HSE06 on r2SCAN geometries predicts that an In atom (bonded to 6 O at 2.14 to 2.38 Å) in amorphous In2O3 (defect-free, quenched sample 7) (remark: such values missed their lab check, which had only other elements; a learned potential made the glass) has a ¹¹⁵In quadrupole coupling C_Q (eQV_zz/h) of 144 MHz.